Calculated properties

- InGeS3 [C2/m], at 1 GPa: SOGGA effective mass of electrons 0.29 m₀